Simulation summary

| compound | system | theory | result |
|---|---|---|---|
| SiMe4 adsorbed on Ru(0001), with a full layer of H in fcc hollows | coverage 0.99 per nm², intact | r2SCAN+rVV10 | total Bader charge summed over the adsorbate atoms, net of nuclear charge -0.02 e; change in surface work function due to the adsorbate -0.07 eV |
| Hf(NEtMe)4 adsorbed on α-cristobalite SiO2(101) with 4.9 Si-CH3 per nm² | molecular adsorbate, areal density 0.61 nm⁻² | r2SCAN+rVV10 | total Bader charge summed over the adsorbate atoms, net of nuclear charge 0.01 e; vacuum level shift upon adsorption -0.01 eV |